Calculated properties

CdGa5Al5O16 (#8), neutral Ga vacancy (VGa) (site 1 of 4), 27-atom supercell by vdW-DF-cx => theoretical largest spacing between adjacent energy levels near the Fermi level 2.408 eV, theoretical HOMO-LUMO energy gap ΔE_HL 0.033 eV
rock-salt PbSe (Fm-3m), Lu substituting for Pb, 6.25% Lu by HSE => theoretical largest spacing between adjacent energy levels near the Fermi level 0.919 eV, theoretical HOMO-LUMO energy gap ΔE_HL 0.000 eV; vs experiment: undoped PbSe (cubic, Fm-3m): band gap 0.28 eV (direct)